Crystal  Space group  Functional  Remark  Magnetic moment per atom [Bohr magnetons per atom]
Sc2S  P4/nmm  r²SCAN+rVV10  the magnetic order is undecided  0.00
SrCu2O4  I41/a  r²SCAN+rVV10  -  0.00
Ni21Sb2P6  Fm-3m  r2SCAN  -  0.00
BiMg2O2(PO4)  Cmcm  r²SCAN+rVV10  -  0.00
Ag2MgSiSe4  Pc  r²SCAN+rVV10  -  0.00
GaAlSe3  Cc  r²SCAN+rVV10  -  0.00
Hf3In5  Cmmm  r2SCAN  -  0.00
AgMg7V8O16  P-1  r2SCAN  -  0.00
FeAlF5  Immm  r²SCAN+U  -  0.00
lead-tin yellow type I (Pb2SnO4)  P42/mbc  r2SCAN  -  0.00
Ti3NbP3  Pm-3m  r2SCAN  -  0.26
Sc4SnTe4  C2/m  r²SCAN+rVV10  -  0.00
Bi8RuSb3S16Br4  C2/m  r²SCAN+rVV10  -  0.00
Zn3(BO3)(PO4) (zinc borate phosphate)  Pna21  r2SCAN  -  0.00
TcGa31Sb8As24  R3m  r²SCAN+rVV10  -  0.00
Pt6ZnSb  Fm-3m  r2SCAN  -  0.00
Na6MgAl4Si13O36  C2  r2SCAN  -  0.00
Hf3ZnN  Cmcm  r²SCAN+rVV10  -  0.00
Sr2Ta2O7 (strontium pyrotantalate)  Cmc21  r2SCAN  -  0.00
HfRhGa  P-62m  r2SCAN  -  0.00
Pb4SnTe5  I4/mmm  r²SCAN+rVV10  -  0.00
Ir4Si5  P21/m  r²SCAN+rVV10  -  0.00
ZnAl2SnN4  I-42m  r2SCAN  -  0.00
GeAs4Te7  P-3m1  r2SCAN  -  0.00
UZr2N3  Pnma  r2SCAN  -  0.00
UAl5  Cmmm  r2SCAN  -  0.00
Mg2HfTa3N6  P63/mcm  r2SCAN  -  0.00
TiTa2W8  C2/m  r2SCAN  -  0.00
Mn3In2Cl8  C2/m  r²SCAN+U+rVV10  -  0.00
Ni8Zn  Immm  r²SCAN+rVV10  -  0.56
Fe4RhAl2  R-3m  r2SCAN  -  0.00
Pt7Ge  Fm-3m  PBEsol  -  0.00